Calculations on a surface Mg atom (bonded to 5 O, and to O of the adsorbate; 0.2 Å above the adsorbate-free surface's top heavy atom; one of 2 alike) beside intact adsorbed HCOOH on clean MgO(100) slab (surface concentration Γ = 0.71 nm⁻²) with HSE06 ΔSCF on r2SCAN+rVV10 geometries (remark: at best metastable, as a reacted form is lower) yield a Mg 2p3/2 core-level shift with respect to the substrate line of 0.52 eV.